First-principles data

Within DFT-r2SCAN, Sn at the Zn position in zinc oxide (total magnetic moment 0 μB for q = +2 and 1 μB for q = +1) (remark: one charge would lose its carrier to a band; depends on the cell's size; from an extrapolated curve; such values missed their lab check) is found to have a relaxation energy (charge +1, from the geometry of charge +2) of 0.27 eV and a Huang Rhys factor (charge +1, from the geometry of charge +2) of 5.4.
RhAl in Pm-3m (in tension along [100], other stresses relaxed) was studied in DFT-r2SCAN, where its transverse strain (perpendicular to the load and to [010], at 15% tensile strain) equals -4.6 %, its transverse strain (perpendicular to the load and to [010], at 17.5% tensile strain) equals -5.2 %, its transverse strain (perpendicular to the load and to [010], at 20% tensile strain) equals -5.8 %, its transverse strain (perpendicular to the load and to [010], at 22.5% tensile strain) equals -6.4 % and its transverse strain (perpendicular to the load and to [010], at 25% tensile strain) equals -7.0 %.
Ordered Ga-for-Ru substitution (1 per 16 Ru sites) in ruthenium in P6<sub>3</sub>/mmc (P-6m2 Ru<sub>15</sub>Ga cell, zero net charge, [0001] tensile loading, transverse and shear stresses relaxed) was studied in DFT-r2SCAN (remark: not checked against measurements; run without spin, though a magnetic state lies lower at the highest stress; earlier instabilities weren't tested; the pure host has one before its peak), where its ideal tensile strength (first peak of the true stress) equals 31.9 GPa, its engineering tensile strain at the peak stress equals 12.5 % and its change in the ideal tensile strength from the pure host's equals -29.8 %.
An O atom (neighbours Zn at 1.93 Å (which has 4 O), Zn at 1.94 Å (4 O), Zn at 1.96 Å (4 O), Zn at 2.06 Å (5 O); 3.55 Å from the defect) at an O vacancy (charge 0; the missing O was bonded to 4 Zn; nearest metals Zn at 1.5 Å, Zn at 1.6 Å, Zn at 2.3 Å, Zn at 2.4 Å and Zn at 3.6 Å) in non-crystalline Ga-Zn oxide of metal composition Ga:Zn = 1:5 (broadening of 1 eV, energy axis shifted so the ZnO peak matches experiment) was studied in r²SCAN with a full core hole (remark: not checked against measurements; a learned potential made the glass), where its peak cross-section of the O K-edge absorption (1st of 2 peaks) equals 0.88 Mb and its peak cross-section of the O K-edge absorption (2nd of 2 peaks) equals 0.94 Mb.